r2SCAN predicts that diffusion of the pair of substitutional B and a vacancy on Si sites along the coincidence interface of C54 TiSi2(001) with Si-terminated 3C-SiC(111) (lattice-matched with 3:7 surface cells at a relative rotation of 10.7°, SiC lattice strained 1.6% and 1%, lattice parameters ordered a < b < c) (remark: this method missed its lab check; an idealized interface) has an E_seg relative to the same defect in bulk TiSi2 (negative = bound) of -2.88 eV.

r²SCAN+rVV10 predicts that a bilayer of α-In2Se3-type Ga2Te3 (fourfold side down) on α-In2Se3-type Ga2Te3 (fourfold side up) in AcBbA AcCbA stacking (sites labeled bottom to top, uppercase for anions and lowercase for cations) (remark: not checked against measurements; a layer's own planes slip at some shifts, so it may keep its form only by symmetry) has an energy relative to AcBbA BaAcB stacking of 87.21 meV per unit cell and a vertical distance between the nearest atomic planes of adjacent layers of 4.324 angstrom.